First-principles data

Formula  Method  Remark  Nearest Si neighbor distance at the minimum-energy binding site [Å]  Adatom height at the lowest-energy site, relative to the outermost atom of the clean surface [Å]  Bader charge at the preferred adsorption site [e]  Absolute Hirshfeld spin moment of the adatom at its most stable site [μB]
single Sb adatom on clean NiSi(010) (Pnma setting with b as the shortest axis)  r²SCAN+rVV10  probably depends on the cell's size; the thin slab distorts; the surface is metastable, as it has a lower form  2.53  1.79  0.04  0.00
one chlorine atom adsorbed on the bare (0001) face of β-phase Si3N4  r²SCAN+rVV10  a lower site may have been missed; the adatom is metastable, as it's lower once it enters or rearranges the surface; the surface is metastable, as it has a lower form  2.02  1.59  -0.77  0.01